First-principles data

- Hf2ZnIn in P4/mmm: r2SCAN meta-GGA lightness in the CIE L*a*b* color space 74, CIELAB a* 3, CIELAB b* (+ yellow, − blue) 3, C* (CIELAB color) 4
- hexagonal HfZrTi in P-6m2: r2SCAN meta-GGA lightness in the CIE L*a*b* color space 81, CIELAB a* -2, CIELAB b* (+ yellow, − blue) 2, C* (CIELAB color) 3
- Ho4Sb3 in I-43d: r²SCAN+rVV10 lightness in the CIE L*a*b* color space 66, CIELAB a* 6, CIELAB b* (+ yellow, − blue) -3, C* (CIELAB color) 7
- monoclinic Sc3Se2S2 in C2/m: r2SCAN meta-GGA lightness in the CIE L*a*b* color space 52, CIELAB a* -3, CIELAB b* (+ yellow, − blue) -12, C* (CIELAB color) 13
- orthorhombic Zr5Ge2Bi2 in Cmce: r2SCAN meta-GGA lightness in the CIE L*a*b* color space 72, CIELAB a* 0.00, CIELAB b* (+ yellow, − blue) 4, C* (CIELAB color) 4
- orthorhombic Y2NiZn3 in Pmm2: r2SCAN meta-GGA lightness in the CIE L*a*b* color space 82, CIELAB a* 4, CIELAB b* (+ yellow, − blue) 5, C* (CIELAB color) 6
- monoclinic Sr3Ge2N2 in P21/m: r2SCAN meta-GGA lightness in the CIE L*a*b* color space 63, CIELAB a* -6, CIELAB b* (+ yellow, − blue) -1, C* (CIELAB color) 6
- SrAgIn2 in R-3m: r2SCAN meta-GGA lightness in the CIE L*a*b* color space 70, CIELAB a* 6, CIELAB b* (+ yellow, − blue) -1, C* (CIELAB color) 6
- tetragonal ScZrFeRh in P4mm: r2SCAN meta-GGA lightness in the CIE L*a*b* color space 76, CIELAB a* 2, CIELAB b* (+ yellow, − blue) 4, C* (CIELAB color) 4
- orthorhombic ZrAlSi in Cmcm: r2SCAN meta-GGA lightness in the CIE L*a*b* color space 78, CIELAB a* 0.00, CIELAB b* (+ yellow, − blue) 2, C* (CIELAB color) 2
- tetragonal Ta3Mo2 in I4/mmm: r2SCAN meta-GGA lightness in the CIE L*a*b* color space 80, CIELAB a* 0.00, CIELAB b* (+ yellow, − blue) 3, C* (CIELAB color) 3
- trigonal CeAm2O6 in P-3m1: r2SCAN meta-GGA lightness in the CIE L*a*b* color space 44, CIELAB a* -4, CIELAB b* (+ yellow, − blue) -11, C* (CIELAB color) 12
- monoclinic Y6SbTe2Se3 in C2/m: r²SCAN+rVV10 lightness in the CIE L*a*b* color space 58, CIELAB a* 10, CIELAB b* (+ yellow, − blue) 6, C* (CIELAB color) 12
- hexagonal Ti2Ge in P-62m: r2SCAN meta-GGA lightness in the CIE L*a*b* color space 73, CIELAB a* 10, CIELAB b* (+ yellow, − blue) 1, C* (CIELAB color) 10
- rhombohedral SrAl3Ge3 in R-3: r2SCAN meta-GGA lightness in the CIE L*a*b* color space 66, CIELAB a* -4, CIELAB b* (+ yellow, − blue) -7, C* (CIELAB color) 8
- tetragonal Ba2AuAl4Si3 in P-4m2: r2SCAN meta-GGA lightness in the CIE L*a*b* color space 79, CIELAB a* 1, CIELAB b* (+ yellow, − blue) 1, C* (CIELAB color) 1